{"compound": "BaBrS", "space_group": "Immm", "method": "r2SCAN", "effective mass of electrons [m0]": 0.87}
{"compound": "Na2SnBr4", "space_group": "Cmmm", "method": "r2SCAN", "effective mass of electrons [m0]": 0.57}
{"compound": "Cu₂S₃Zr", "space_group": "C2/m", "method": "r2SCAN", "effective mass of electrons [m0]": 0.82}
{"compound": "LuInSi2O7", "space_group": "C2", "method": "PBEsol", "effective mass of electrons [m0]": 0.44}
{"compound": "SrCa2Sb2", "space_group": "P-3m1", "method": "r2SCAN", "effective mass of electrons [m0]": 0.60}
{"compound": "Mg5CdTeS2Se3", "space_group": "Pmm2", "method": "revTPSS", "effective mass of electrons [m0]": 0.29}
{"compound": "Ag₃RbSeTe", "space_group": "P3m1", "method": "LDA", "effective mass of electrons [m0]": 0.62}
{"compound": "KLaSSe₂Sr", "space_group": "Cmcm", "method": "r2SCAN+D3(BJ)-ATM", "effective mass of electrons [m0]": 0.76}
{"compound": "Ga₂N₅Sc₂Y", "space_group": "R3̄m", "method": "r2SCAN", "effective mass of electrons [m0]": 0.43}
{"compound": "LaNb₂O₈Sc", "space_group": "I4̄", "method": "r2SCAN", "remark": "doubtful", "effective mass of electrons [m0]": 2.21}
{"compound": "CuHg₂S₄Sb", "space_group": "I4̄2m", "method": "HSE06", "remark": "doubtful", "effective mass of electrons [m0]": 0.55}
{"compound": "AlIn₃Sc₂Se₆", "space_group": "Cm", "method": "HSE06", "remark": "doubtful: the cells may differ in a second way, such as a distortion that only some of them made, so their differences needn't come from the stated change", "effective mass of electrons [m0]": 0.66}
{"compound": "HfMgO₄Zn", "space_group": "Cm", "method": "r2SCAN+D3(BJ)-ATM", "effective mass of electrons [m0]": 0.42}
{"compound": "Cd₂SSe₂Sn", "space_group": "P3m1", "method": "AM05", "remark": "doubtful", "effective mass of electrons [m0]": 0.66}
{"compound": "Cs₃Po₂TaTe₂", "space_group": "Fmm2", "method": "mBEEF", "effective mass of electrons [m0]": 0.95}
{"compound": "AlMg₂NbO₆", "space_group": "R3", "method": "PBEsol", "remark": "doubtful", "effective mass of electrons [m0]": 3.33}
{"compound": "I₂LiTl", "space_group": "Cmcm", "method": "r2SCAN+rVV10+SOC", "remark": "doubtful", "effective mass of electrons [m0]": 0.49}
{"compound": "CaMgS₂", "space_group": "P4/mmm", "method": "PBEsol", "effective mass of electrons [m0]": 0.33}
{"compound": "CaMg3H4As4", "space_group": "P2", "method": "r2SCAN", "remark": "doubtful: it relaxed to a cell whose proportions differ from the given one's by over 8%", "effective mass of electrons [m0]": 0.27}
{"compound": "B2NP", "space_group": "I-42d", "method": "LDA", "effective mass of electrons [m0]": 0.34}
{"compound": "Al₄AsInP₄", "space_group": "R3m", "method": "r2SCAN", "effective mass of electrons [m0]": 0.34}
{"compound": "AlBPSb", "space_group": "R3m", "method": "r2SCAN", "effective mass of electrons [m0]": 0.31}
{"compound": "H₆InLiRu", "space_group": "P312", "method": "r2SCAN+D3(BJ)-ATM", "effective mass of electrons [m0]": 0.58}
{"compound": "HNa₃O₄Se", "space_group": "P4̄3m", "method": "r2SCAN", "effective mass of electrons [m0]": 0.95}
{"compound": "CsRbAg2S2", "space_group": "P4mm", "method": "r2SCAN", "effective mass of electrons [m0]": 0.25}
{"compound": "Sr2CaO2ClBr", "space_group": "I4mm", "method": "r2SCAN", "effective mass of electrons [m0]": 0.35}
{"compound": "Sr4AlGa3O10", "space_group": "Fmm2", "method": "LDA", "effective mass of electrons [m0]": 0.26}
{"compound": "BeHgS₃Te₂Zn₃", "space_group": "Cm", "method": "r2SCAN+rVV10", "effective mass of electrons [m0]": 0.16}
{"compound": "BiCsLi₂", "space_group": "Pmmn", "method": "LDA", "effective mass of electrons [m0]": 0.12}
{"compound": "Be₄HgSe₄Te", "space_group": "Imm2", "method": "PBEsol", "effective mass of electrons [m0]": 0.23}
{"compound": "As₂BeCsK₂Rb", "space_group": "R3m", "method": "TM", "effective mass of electrons [m0]": 0.28}
{"compound": "Bi₂CaO₆Zr", "space_group": "R3", "method": "v2-sregTM", "effective mass of electrons [m0]": 0.91}